Compound, Symmetry, System, Method, Remark, Result
ZrP2O6F2, "P-3m1, No. 164", hole carriers, r2SCAN with spin–orbit coupling, -, thermoelectric power at 900 K and a carrier density of 1e+18 cm⁻³ 753 uV/K; thermoelectric power at 900 K and a carrier density of 1e+19 cm⁻³ 555 uV/K; thermoelectric power at 900 K and a carrier density of 1e+20 cm⁻³ 356 uV/K; thermoelectric power at 900 K and a carrier density of 1e+21 cm⁻³ 160 uV/K
Tl2PdCl4, P4/mmm, -, r2SCAN+rVV10, -, phonon cut-off frequency ν_max 327 cm-1; maximum ωLO(Γ) 326 cm-1; arithmetic mean of the phonon frequencies 131 cm-1; first-moment Debye temperature 251 K; largest phonon band gap 57 cm-1; energy of zero-point lattice vibrations 24.3 meV per atom
Li2HfF6, "P-31m, No. 162", -, DFT (r2SCAN), -, thermal expansion contribution to the band gap temperature coefficient at room temperature -0.06 meV/K; band gap shift due to zero-point lattice expansion -9 meV; lattice-expansion term of the band-gap renormalisation at room temperature -20 meV
K3Ag3As2, "R-3m, No. 166", -, r2SCAN+rVV10, -, phonon cut-off frequency ν_max 252 cm-1; maximum ωLO(Γ) 252 cm-1; arithmetic mean of the phonon frequencies 112 cm-1; first-moment Debye temperature 214 K; largest phonon band gap 0 cm-1; energy of zero-point lattice vibrations 20.7 meV per atom
AgMnSnS4, "Imma, No. 74", at 300 K, DFT (r2SCAN), -, lattice thermal conductivity κL 2.2 W m⁻¹ K⁻¹; isotopically pure lattice thermal conductivity 2.2 W m⁻¹ K⁻¹; phonon thermal conductivity for a grain size of 100 nm 1.5 W m⁻¹ K⁻¹; phononic thermal diffusivity 1.2 mm²/s; volumetric heat capacity at constant volume 1.81 MJ/(m³ K); heat-capacity-weighted anharmonic linewidth (% of frequency) 2.9
NO3Br, "P212121, No. 19", -, r2SCAN and r2SCAN+rVV10, -, na 1.564; refractive index nb (E ∥ b) 1.533; refractive index for light polarized along the c axis 2.403
BeCdSn2As4, "I-42m, No. 121", -, r2SCAN+rVV10 and r2SCAN, -, piezoelectric stress coefficient e33 maximized over crystal orientation 0.02 C m⁻²; highest longitudinal piezoelectric charge constant d 0.3 pC/N; maximum shear piezoelectric coefficient d 2.0 pC/N; magnitude of the hydrostatic piezoelectric strain constant 0.0 pC/N; effective g33 along the optimum direction 1.9 mV m/N; maximum thickness-mode electromechanical coupling coefficient k_t² 0.0 %
Ba2MgZrS5, "Cmc21, No. 36", -, r2SCAN and r2SCAN+rVV10, signs depend on the cell's orientation, ionic part of the EO coefficient r51 1.64 pm/V; ionic part of the EO coefficient r13 0.88 pm/V; ionic part of the EO coefficient r33 0.69 pm/V; ionic part of the EO coefficient r23 0.50 pm/V; ionic part of the EO coefficient r42 0.47 pm/V
Cu4Ge, "I4/m, No. 87", -, DFT (r2SCAN), -, ħΩ_p 7.2 eV; Fermi velocity vF (rms) 0.96 ×10⁶ m/s; ω_log 15 meV; Allen–Dynes root-mean-square phonon frequency ω2 17 meV; λ⟨ω²⟩ 83 meV²; energy below which phonons contribute 50% of the EPC constant λ 15 meV
La3CuO6, "P2/m, No. 10", -, DFT (r2SCAN), -, "√⟨u_a²⟩ of O at 298 K 0.088 Å; square root of the b-axis mean-square displacement of O at 298 K 0.080 Å; u_rms,∥c(O, 298 K) 0.091 Å"
KLa2TaO6, "C2/m, No. 12", at 600 K, DFT (r2SCAN), -, frequency at 50% cumulative lattice thermal conductivity for 100 nm grains 56 cm-1; frequency at 90% cumulative lattice thermal conductivity for 100 nm grains 259 cm-1
K3VO(CO3)(O2)2, "Cm, No. 8", -, DFT (r2SCAN), -, vibrational contribution to the free energy at 50 K 76 meV per atom; vibrational contribution to the free energy at 100 K 74 meV per atom; vibrational contribution to the free energy at 200 K 61 meV per atom; vibrational contribution to the free energy at 298 K 41 meV per atom; vibrational contribution to the free energy at 600 K -56 meV per atom; vibrational contribution to the free energy at 1000 K -237 meV per atom
CaAu2(SO4)4, "C2/m, No. 12", at 300 K, DFT (r2SCAN), -, lattice thermal conductivity κL in the a direction 1.3 W m⁻¹ K⁻¹; lattice thermal conductivity along the b axis 4.4 W m⁻¹ K⁻¹; lattice thermal conductivity κl in the c direction 1.4 W m⁻¹ K⁻¹
Cu2CdGeTe2Se2, "C2, No. 5", negative charge carriers (e⁻), r2SCAN with spin–orbit coupling, "The undoped crystal's own electrons and holes change the coefficient by 10 μV/K or more up to 10¹⁹ per cm³ at 600 K and up to 10¹⁹ at 900 K, and the second set's often at heavier doping and lower temperature too. Those values hang on the gap, and on giving electrons and holes the same relaxation time. r2SCAN usually makes a gap too narrow. HSE06 gives these bands a gap of 0.69 eV", (PF/τ)_max (300 K) 4.0 ×10¹⁰ W/(m K² s); (PF/τ)_max (600 K) 12 ×10¹⁰ W/(m K² s); (PF/τ)_max (900 K) 21 ×10¹⁰ W/(m K² s)
MgAs4, "P41212, No. 92", hole carriers, HSE06 with spin–orbit coupling, -, thermoelectric power at room temperature and a carrier density of 1e+18 cm⁻³ 588 uV/K; thermoelectric power at room temperature and a carrier density of 1e+19 cm⁻³ 393 uV/K; thermoelectric power at room temperature and a carrier density of 1e+20 cm⁻³ 221 uV/K; thermoelectric power at room temperature and a carrier density of 1e+21 cm⁻³ 79 uV/K
Bi4FeAl7O18, "P2, No. 3", -, r2SCAN+U and HSE06, -, elastic constant C11 176 GPa; elastic constant C12 60.7 GPa; elastic constant C13 84.9 GPa; elastic constant C22 248 GPa; elastic constant C23 69.5 GPa; elastic constant C33 200 GPa